Simulation summary

DFT (PBEsol) run on SnO, sheet, +2% biaxial strain in its plane finished: ionization potential = 5.4 eV